First-principles data

La-Y-Mg compound LaY4Mg5 (P4/mmm)
functional: DFT (r2SCAN)
remark: metallic, and in good metals electrons carry most of the heat
bulk over shear modulus: 1.90
longitudinal sound speed: 4.40 km/s
transverse sound speed: 2.45 km/s
mean sound speed: 2.73 km/s
Debye temperature: 266 K
minimum lattice thermal conductivity: 0.56 W/(m K)

Zn2P2Se6 (R-3)
functional: r2SCAN+rVV10
bulk over shear modulus: 1.78
longitudinal sound speed: 3.41 km/s
transverse sound speed: 1.93 km/s
mean sound speed: 2.15 km/s
Debye temperature: 226 K
minimum lattice thermal conductivity: 0.50 W/(m K)

BaRhSn2Ge (I4mm)
functional: DFT (r2SCAN)
remark: metallic, and in good metals electrons carry most of the heat
bulk over shear modulus: 2.18
longitudinal sound speed: 3.92 km/s
transverse sound speed: 2.09 km/s
mean sound speed: 2.33 km/s
Debye temperature: 239 K
minimum lattice thermal conductivity: 0.53 W/(m K)

Y8Ge5As (I-4)
functional: DFT (r2SCAN)
remark: metallic, and in good metals electrons carry most of the heat
bulk over shear modulus: 1.70
longitudinal sound speed: 4.82 km/s
transverse sound speed: 2.77 km/s
mean sound speed: 3.07 km/s
Debye temperature: 315 K
minimum lattice thermal conductivity: 0.68 W/(m K)

Rb2LiCoH6 (rubidium lithium cobalt hydride) (P-3m1)
functional: DFT (r2SCAN)
bulk over shear modulus: 1.57
longitudinal sound speed: 3.52 km/s
transverse sound speed: 2.07 km/s
mean sound speed: 2.29 km/s
Debye temperature: 284 K
minimum lattice thermal conductivity: 0.74 W/(m K)

TaCoAl (P-62m)
functional: DFT (r2SCAN)
remark: metallic, and in good metals electrons carry most of the heat
bulk over shear modulus: 1.92
longitudinal sound speed: 5.68 km/s
transverse sound speed: 3.15 km/s
mean sound speed: 3.51 km/s
Debye temperature: 432 K
minimum lattice thermal conductivity: 1.1 W/(m K)

As2Se3 (C2/m)
functional: r2SCAN+rVV10
bulk over shear modulus: 1.38
longitudinal sound speed: 3.23 km/s
transverse sound speed: 1.96 km/s
mean sound speed: 2.16 km/s
Debye temperature: 223 K
minimum lattice thermal conductivity: 0.48 W/(m K)
measured: As2Se3 (amorphous): longitudinal speed of sound 2.23 km/s (290 K), transverse speed of sound 1.29 km/s (290 K), Debye temperature 144 K (low-temperature limit)

MnWMoO6 (manganese tungsten molybdenum oxide) (Pc)
functional: r2SCAN+U
bulk over shear modulus: 2.30
longitudinal sound speed: 6.54 km/s
transverse sound speed: 3.43 km/s
mean sound speed: 3.84 km/s
Debye temperature: 505 K
minimum lattice thermal conductivity: 1.5 W/(m K)

Ba-Pd-Zn-Ga compound BaPdZn2Ga (Imm2)
functional: DFT (r2SCAN)
remark: metallic, and in good metals electrons carry most of the heat
bulk over shear modulus: 3.35
longitudinal sound speed: 3.26 km/s
transverse sound speed: 1.51 km/s
mean sound speed: 1.70 km/s
Debye temperature: 181 K
minimum lattice thermal conductivity: 0.45 W/(m K)

Ta2IrSe6 (C2/m)
functional: r2SCAN+rVV10
remark: metallic, and in good metals electrons carry most of the heat
bulk over shear modulus: 1.80
longitudinal sound speed: 2.89 km/s
transverse sound speed: 1.63 km/s
mean sound speed: 1.82 km/s
Debye temperature: 192 K
minimum lattice thermal conductivity: 0.43 W/(m K)

Ni15Al4As (nickel aluminum arsenide) (P4/mmm)
functional: DFT (r2SCAN)
remark: metallic, and in good metals electrons carry most of the heat
bulk over shear modulus: 2.01
longitudinal sound speed: 6.49 km/s
transverse sound speed: 3.55 km/s
mean sound speed: 3.96 km/s
Debye temperature: 530 K
minimum lattice thermal conductivity: 1.5 W/(m K)

CaRhB4 (calcium rhodium boride) (Cmmm)
functional: DFT (r2SCAN)
remark: metallic, and in good metals electrons carry most of the heat
bulk over shear modulus: 1.18
longitudinal sound speed: 9.04 km/s
transverse sound speed: 5.70 km/s
mean sound speed: 6.27 km/s
Debye temperature: 864 K
minimum lattice thermal conductivity: 2.4 W/(m K)